| Crystal | Space group | Theory | Remark | Energy relative to the composition-weighted average of Cd2ZnSe2Te and Cd2ZnS2Te in their Cm forms [meV atom⁻¹] |
|---|---|---|---|---|
| Cd8Zn4SeS7Te4 | P1, triclinic | PBE+D3 | doubtful: it includes the strain energy of another functional's geometry | -3.265 |